Calculated properties

r²SCAN gives wurtz-stannite Li₂CdGeO₄ (temperature: 300 K) a lattice thermal conductivity of 7.0 W/(m K), an isotopically pure lattice thermal conductivity of 7.2 W/(m K), a lattice thermal conductivity in 100 nm grains of 4.2 W/(m K), a lattice thermal diffusivity of 2.7 mm²/s, an isochoric heat capacity of 2.64 MJ/(m³ K) and a heat capacity weighted anharmonic linewidth percent of frequency of 1.7.